Computed values

Calculations on ilmenite-type MgSnO3 (space group R-3) with optB88-vdW yield an effective mass of electrons of 0.30 mₑ. Calculations on ferroelectric LiO3Ta (space group R3c) (+1.5% uniaxial strain along [11-20]) with GGA-PBE yield an effective mass of electrons of 0.93 mₑ.